DFT results

formula; theory; remark; forward activation barrier from the adsorbed reactant [eV]
reaction Al(CH3)2(Cp)* → Al(CH3)2* + (Cp)* on Al-terminated θ-CuAl2(001); r²SCAN+rVV10//rev-vdW-DF2; "the same calculation in rev-vdW-DF2 missed its lab check; an adsorbate's ring lies on the surface, and has nearly left its metal; DFT didn't follow the whole path"; 0.27
dissociation of adsorbed CH2NH2 into CHNH2* and H* on Al-terminated Ni2Al3(10-11); rev-vdW-DF2; this method missed its lab check; 1.60